The reaction Ru(dmbd)(CO)3 → Ru(dmbd)(CO)2* + CO* (Ru(dmbd)(CO)3 = tricarbonyl(2,3-dimethylbutadiene)ruthenium) at a full inhibitor layer of acetylacetone (enol) (bound by Hacac → C5H7O2* + ½ H2; 3.4 per nm²), less one molecule per cell, on pristine (100) surface of TiN (1.78 nm² slab cell, gas phase at 10 Pa) was studied in transition-state theory on optB88-vdW//r²SCAN+rVV10 (remark: not checked against measurements; with estimated vibrations), where its log10(k_−1/s⁻¹) for the reverse step at 250 °C equals 3.8.